First-principles data

Task: estimate the r2SCAN ΔSCF on r2SCAN+rVV10 geometries result for a surface O atom (bonded to H and 3 Hf; 3.3 Å below the adsorbate-free surface's top heavy atom) beside reacted HCl (split into Cl (on Hf) and H (on O)) on a-HfO₂ (6.7 F/nm²) (coverage 0.84 per nm²) (remark: its lab check passed, but had no case like this; one small patch, and a learned potential made the glass; the surface is metastable, as it has a lower form; other products may be lower).
Answer: BE(O 1s) relative to E_vac of the surface prior to adsorption (single-line experimental calibration) 538.01 eV, O 1s CLS relative to the substrate component 2.38 eV, initial-state term of ΔE_B(O 1s) relative to the substrate line 1.37 eV and screening component of the substrate-referenced oxygen 1s binding-energy shift 1.01 eV

Task: estimate the r2SCAN ΔSCF on r2SCAN+rVV10 geometries result for an O atom (in C4H10GaO3; bonded to O and Ga; accepting an H bond from O) of the adsorbed product of the step O-GaEt2* + O3 → O-GaEt(OOOEt)* (earlier: GaEt3 binds at O-H and loses Et as C2H6) on (101) face of alpha-cristobalite SiO₂ carrying 4.9 hydroxyls per square nanometre as single silanols (coverage 0.61 per nm²) (remark: its lab check passed, but had no case like this; the product may have lower forms).
Answer: BE(O 1s) relative to E_vac of the surface prior to adsorption (single-line experimental calibration) 537.66 eV, O 1s CLS relative to the substrate component -0.31 eV, initial-state term of ΔE_B(O 1s) relative to the substrate line 0.58 eV and screening component of the substrate-referenced oxygen 1s binding-energy shift -0.89 eV

Q: What does PBEsol ΔSCF on r2SCAN+rVV10 geometries give for a surface O atom (bonded to 2 Al, and to Al of the adsorbate; level with the adsorbate-free surface's top heavy atom; one of 2 alike) beside the adsorbed product of the step O-H* + O-AlBr2* → (O)2AlBr* + HBr (earlier: AlBr3 monomer binds at O-H and loses Br as HBr) on surface-hydroxylated (0001) α-Al₂O₃ (areal density of bridging OH = 15.3 nm⁻²) (coverage 0.73 per nm²) (remark: its lab check passed, but had no case like this; the product may have lower forms)?
A: The BE(O 1s) relative to E_vac of the surface prior to adsorption (single-line experimental calibration) is 534.22 eV and the O 1s CLS relative to the substrate component is -0.12 eV.